Computed values

At the ωB97M-V//ωB97X-D3(BJ) level, the gas-phase dissociative electron attachment e⁻ + IrCp(CO)(PF3) → Ir(CO)(PF3) + Cp⁻ (remark: not checked against measurements) shows a thermochemical threshold energy at 0 K of 2.46 eV.
At the r²SCAN-D4//ωB97X-D3(BJ) level, the gas-phase ion-pair formation e⁻ + MeNHNH2 → CH3NHNH⁺ + H⁻ + e⁻ (parent molecule: methylhydrazine) (remark: not checked against measurements) shows a thermochemical threshold energy at 0 K of 9.65 eV.
At the ωB97M-V//ωB97X-D3(BJ) level, the gas-phase dissociative ionization e⁻ + SiMe(NEt2) → Si(NEt2) + CH3⁺ + 2 e⁻ (remark: not checked against measurements) shows a thermochemical threshold energy at 0 K of 12.89 eV.
According to CCSD(T)//ωB97X-D3(BJ), the reaction AlF$_{3}$(CO)(g) + e⁻ → AlF$_{2}$(CO)⁺(g) + F(g) + 2e⁻ (remark: not checked against measurements) has a thermochemical threshold energy at 0 K of 14.28 eV.
According to r²SCAN-D4//ωB97X-D3(BJ), electron-impact ion-pair formation from gas-phase SiH$_{2}$(NH$_{2}$)$_{2}$ giving SiH(NH$_{2}$)$_{2}$⁺ and H⁻ (remark: not checked against measurements) has a thermochemical threshold energy at 0 K of 9.04 eV.
At the B2GP-PLYP-D3(BJ)//ωB97X-D3(BJ) level, the gas-phase dissociative electron attachment e⁻ + GaBr3(SMe2) → GaBr2(SMe2)⁻ + Br (remark: not checked against measurements) shows a thermochemical threshold energy at 0 K of 1.24 eV.
At the B2GP-PLYP-D3(BJ)//ωB97X-D3(BJ) level, the gas-phase dissociative ionization e⁻ + C2F5COF → CF2CFO⁺ + CF3 + 2 e⁻ (parent molecule: pentafluoropropionyl fluoride) (remark: this method's mean absolute error is over its lab check's limit) shows a thermochemical threshold energy at 0 K of 13.05 eV.
According to PBE0-D3(BJ)//ωB97X-D3(BJ), the gas-phase dissociative electron attachment e⁻ + ZrCl2(NEt2) → ZrCl2 + NEt2⁻ (remark: not checked against measurements) has a thermochemical threshold energy at 0 K of 3.42 eV.
At the ωB97M-V//ωB97X-D3(BJ) level, the gas-phase dissociative electron attachment e⁻ + SiH2(OEt)2 → SiH2(OEt)⁻ + OEt (remark: not checked against measurements; a structure keeps a stray imaginary mode) shows a thermochemical threshold energy at 0 K of 3.62 eV.
At the B2GP-PLYP-D3(BJ)//ωB97X-D3(BJ) level, the gas-phase dissociative ionization e⁻ + GeMe3(CH2tBu) → GeMe2(CH2tBu)⁺ + CH3 + 2 e⁻ (remark: not checked against measurements) shows a thermochemical threshold energy at 0 K of 9.34 eV.
According to PBE0-D3(BJ)//ωB97X-D3(BJ), loss of neutral PH$_{3}$ on electron ionization of gas-phase W(PH$_{3}$) to leave W⁺ and 2 free electrons (remark: not checked against measurements; a ground state's spin is unsure; the neutral has a lower form) has a thermochemical threshold energy at 0 K of 8.49 eV.
At the B2GP-PLYP-D3(BJ)//ωB97X-D3(BJ) level, the gas-phase dissociative ionization e⁻ + BHMe2 → BMe2 + H⁺ + 2 e⁻ (remark: not checked against measurements) shows a thermochemical threshold energy at 0 K of 17.92 eV.
At the r²SCAN-D4//ωB97X-D3(BJ) level, the gas-phase dissociative ionization e⁻ + ZrCl(OEt) → Zr(OEt)⁺ + Cl + 2 e⁻ (remark: not checked against measurements; a ground state's spin is unsure) shows a thermochemical threshold energy at 0 K of 11.06 eV.
At the CCSD(T)//ωB97X-D3(BJ) level, the dissociative attachment process e + ZrH$_{2}$Cl → H + ZrHCl⁻ in the gas phase (remark: not checked against measurements; a structure keeps a stray imaginary mode) shows a thermochemical threshold energy at 0 K of 1.95 eV.
According to B2GP-PLYP-D3(BJ)//ωB97X-D3(BJ), the gas-phase dissociative electron attachment e⁻ + IrMe(CO)2 → Ir(CO)2⁻ + CH3 (remark: not checked against measurements) has a thermochemical threshold energy at 0 K of 0.02 eV.
According to PBE0-D3(BJ)//ωB97X-D3(BJ), dissociative electron capture by FeH yielding Fe⁻ + H in the gas phase (remark: not checked against measurements) has a thermochemical threshold energy at 0 K of 1.78 eV.
At the PBE0-D3(BJ)//ωB97X-D3(BJ) level, the gas-phase dissociative electron attachment e⁻ + YMeCl2 → YMeCl + Cl⁻ (remark: not checked against measurements) shows a thermochemical threshold energy at 0 K of 1.73 eV.
At the CCSD(T)//ωB97X-D3(BJ) level, the gas-phase dissociative electron attachment e⁻ + MeOCH2CH2OMe → CH3OCH2CH2⁻ (as loosely held pieces) + OCH3 (parent molecule: 1,2-dimethoxyethane) (remark: not checked against measurements) shows a thermochemical threshold energy at 0 K of 2.50 eV.
According to PBE0-D3(BJ)//ωB97X-D3(BJ), the reaction SiHFI(g) + e⁻ → SiFI⁺(g) + H(g) + 2e⁻ (remark: not checked against measurements) has a thermochemical threshold energy at 0 K of 11.33 eV.
At the B2GP-PLYP-D3(BJ)//ωB97X-D3(BJ) level, the reaction TiHCl$_{2}$(g) + e⁻ → TiHCl⁺(g) + Cl(g) + 2e⁻ (remark: not checked against measurements) shows a thermochemical threshold energy at 0 K of 12.47 eV.
At the r²SCAN-D4//ωB97X-D3(BJ) level, the gas-phase dissociative ionization e⁻ + (SiMeCl2)2 → CH3SiClSiCl2CH3⁺ (rearranged) + Cl + 2 e⁻ (parent molecule: 1,1,2,2-tetrachloro-1,2-dimethyldisilane) (remark: not checked against measurements) shows a thermochemical threshold energy at 0 K of 11.45 eV.
According to CCSD(T)//ωB97X-D3(BJ), the gas-phase reaction e + Hf(OH) → OH⁺ + Hf + 2e (remark: not checked against measurements; an atom's spin-orbit lowering may be too small) has a thermochemical threshold energy at 0 K of 18.66 eV.
According to B2GP-PLYP-D3(BJ)//ωB97X-D3(BJ), the gas-phase dissociative ionization e⁻ + WCpH2 → WH2 + Cp⁺ + 2 e⁻ (remark: not checked against measurements; a ground state's spin is unsure) has a thermochemical threshold energy at 0 K of 12.66 eV.
According to PBE0-D3(BJ)//ωB97X-D3(BJ), the gas-phase dissociative electron attachment e⁻ + BMe2(SMe) → BMe2 + SMe⁻ (remark: not checked against measurements) has a thermochemical threshold energy at 0 K of 2.77 eV.